First-principles data

Crystal; Case; Method; Remark; ²⁹Si A-tensor principal component of least magnitude [MHz]; ²⁹Si principal hyperfine coupling constant (intermediate in magnitude) [MHz]; ²⁹Si principal hyperfine coupling constant of largest magnitude [MHz]
elemental silicon (Si); Mn interstitial defect, charge 0, spin 3/2, about C3v symmetry, nucleus: Si with 4 Si at 2.36 to 2.42 Å and 1 Mn at 2.70 Å, 2.7 Å from the atom with the most spin, mean of 3 alike; HSE06 hybrid DFT; the isotropic part lacks core polarization; -2.88; -3.01; -7.53